DFT results

## BaMg5Au2 (space group Immm), (100) surface, 10.8 Å film
MVS results
electronic density of states near the Fermi level (within about 0.2 eV): 0.563 states/eV per atom

## RuIr2Si2 (space group P-3m1), (11-20) surface, 11.9 Å film
DFT (PBEsol) results
electronic density of states near the Fermi level (within about 0.2 eV): 0.734 states/eV per atom

## tetragonal TaRuO4(100) surface (space group I4_1md, tetragonal), t_film = 10.2 Å
DFT-LDA results
electronic density of states near the Fermi level (within about 0.2 eV): 0.580 states/eV per atom
degree of spin polarisation around E_F: -33.06 %
largest local spin magnetic moment μ_spin: 0.826 μB

## cubic Cs2TlMnCl6(110) surface (space group Fm-3m, cubic), t_film = 14.9 Å
DFT (PBEsol) results
electronic density of states near the Fermi level (within about 0.2 eV): 0.192 states/eV per atom
degree of spin polarisation around E_F: 100 %
largest local spin magnetic moment μ_spin: 3.961 μB

## tetragonal TiRhPtZn(100) surface (space group I-4m2, tetragonal), t_film = 8.0 Å
vdW-DF2 results
electronic density of states near the Fermi level (within about 0.2 eV): 0.791 states/eV per atom

## rhombohedral SrCaNiZn(11-20) surface (space group R3m, rhombohedral), t_film = 8.3 Å
DFT (r2SCAN) results
remark: doubtful
electronic density of states near the Fermi level (within about 0.2 eV): 0.535 states/eV per atom

## tetragonal YMnFeSi2(100) surface (space group I-4m2, tetragonal), t_film = 5.8 Å
DFT (PBEsol) results
electronic density of states near the Fermi level (within about 0.2 eV): 0.815 states/eV per atom
degree of spin polarisation around E_F: -7.77 %
largest local spin magnetic moment μ_spin: 2.602 μB

## tetragonal Nb5Ru (space group P4/mmm, tetragonal)
hybrid DFT (HSE06) results
electronic density of states near the Fermi level (within about 0.2 eV): 0.641 states/eV per atom

## tetragonal ZrPd2In(110) surface (space group P4/mmm, tetragonal), t_film = 7.2 Å
DFT (PBEsol) results
electronic density of states near the Fermi level (within about 0.2 eV): 0.759 states/eV per atom

## cubic YPd2Sn(110) surface (space group Fm-3m, cubic), t_film = 7.1 Å
hybrid DFT (HSE06) results
electronic density of states near the Fermi level (within about 0.2 eV): 0.294 states/eV per atom

## Zr4PtCu, (100)-oriented slab, thickness: approx. 10 Å
hybrid DFT (HSE06) results
electronic density of states near the Fermi level (within about 0.2 eV): 0.874 states/eV per atom

## MnCo4Ni4, (100)-oriented slab, with a thickness of about 11 Å, orientation given in the ordered crystal's own axes
vdW-DF2 results
electronic density of states near the Fermi level (within about 0.2 eV): 1.416 states/eV per atom
degree of spin polarisation around E_F: -40.66 %
largest local spin magnetic moment μ_spin: 2.863 μB

## trigonal Ni2Ag2In5Bi(11-20) surface (space group P3m1, trigonal), t_film = 6.8 Å
r²SCAN+rVV10 results
electronic density of states near the Fermi level (within about 0.2 eV): 0.424 states/eV per atom

## tetragonal CaAuCuGe2(100) surface (space group I-4m2, tetragonal), t_film = 6.3 Å
DFT (PBEsol) results
electronic density of states near the Fermi level (within about 0.2 eV): 0.400 states/eV per atom

## NbAu4Ag (space group P4/mmm), (110) surface, 8.1 Å film
r²SCAN+SOC results
electronic density of states near the Fermi level (within about 0.2 eV): 0.566 states/eV per atom

## Pd2Te, (001) film, about 12 Å thick, with Ag for the outermost Pd
DFT (r2SCAN) results
electronic density of states near the Fermi level (within about 0.2 eV): 0.510 states/eV per atom

## orthorhombic CaAu2Zn5 (space group Immm, orthorhombic)
hybrid DFT (HSE06) results
electronic density of states near the Fermi level (within about 0.2 eV): 0.330 states/eV per atom

## tetragonal Sn4BiTe5(110) surface (space group I4/m, tetragonal), t_film = 21.1 Å
DFT (r2SCAN) results
remark: doubtful
electronic density of states near the Fermi level (within about 0.2 eV): 0.429 states/eV per atom

## TiTa8 (space group I4/mmm), (100) surface, 9.8 Å film
r²SCAN+SOC results
electronic density of states near the Fermi level (within about 0.2 eV): 0.887 states/eV per atom

## orthorhombic Ti2Pt3(001) surface (space group Cmcm, orthorhombic), t_film = 9.2 Å
hybrid DFT (HSE06) results
electronic density of states near the Fermi level (within about 0.2 eV): 0.427 states/eV per atom

## orthorhombic Ti3W4(010) surface (space group Fmm2, orthorhombic), t_film = 11.3 Å
DFT (PBEsol) results
electronic density of states near the Fermi level (within about 0.2 eV): 1.265 states/eV per atom

## tetragonal V4MoMn5(110) surface (space group P4/mmm, tetragonal), t_film = 6.0 Å
DFT (r2SCAN) results
remark: doubtful
electronic density of states near the Fermi level (within about 0.2 eV): 0.903 states/eV per atom
degree of spin polarisation around E_F: -11.50 %
largest local spin magnetic moment μ_spin: 3.221 μB

## tetragonal BaPdP(110) surface (space group I4_1md, tetragonal), t_film = 12.4 Å
SCAN+rVV10 results
electronic density of states near the Fermi level (within about 0.2 eV): 0.528 states/eV per atom

## cubic AuInSb(110) surface (space group F-43m, cubic), t_film = 9.4 Å
hybrid DFT (HSE06) results
remark: doubtful
electronic density of states near the Fermi level (within about 0.2 eV): 0.416 states/eV per atom